Computed values

Compound  Symmetry  Case  Method  Remark  Result
ZrHf2SeS5  Cm  -  LDA  doubtful: it includes the strain energy of another functional's geometry  E_mix (ref. ZrHf2Se6 and ZrHf2S6, both P-31m) 1.304 meV/atom
MgRh2Si  Fm-3m  (110) surface plane, 8.4 Å thick film  r2SCAN+D3(BJ)  -  specific surface energy 1.96 J/m2
Ba4GeTeIBr  P2/m  -  SG4  -  cell volume per atom 40.6 Å^3/atom
Hf3S5Te  R3  -  PET-OMat-S+D3(BJ) (machine-learned potential)  -  B_0 34 GPa